- BiSbSe3, free-standing 2D crystal: PBE EA 5.01 eV
- InGaSeTe [P3m1]: LDA Hill-averaged shear modulus GH 16.80 GPa, modulus of elasticity (Hill average) 42.20 GPa, elastic stiffness coefficient c11 76.36 GPa, elastic stiffness coefficient c12 23.95 GPa, elastic stiffness coefficient c13 13.51 GPa
- Ag3Ga [Pm-3m], aluminum on the gallium site (Al_Ga), 1 in 8: r²SCAN lattice parameter a 4.075 Å, avg. dopant–NN distance (12 neighbors) 2.868 Å, per-atom volume change ΔV/V0 -0.288 %
- TaNb3S4Se4 [P3m1], neutral sulfur self-interstitial (S_i), 36-atom cell: r2SCAN+D3(BJ)-ATM near-Fermi-level density of states (DOS, window half-width ≈ 0.4 eV) 0.571 states/eV per atom